## CaBi2Se4 (space group R-3m)
HSE06 results
computed VBM–CBM gap: 1.3 eV

## orthorhombic InS (space group Pnnm)
HSE06 results
computed VBM–CBM gap: 1.3 eV
lab value: band gap = 1.9 eV (orthorhombic)

## trigonal CdMg2O3 (space group P-3m1)
HSE06 results
computed VBM–CBM gap: 3.7 eV

## orthorhombic BaH2 (space group Pnma)
HSE06 results
computed VBM–CBM gap: 3.8 eV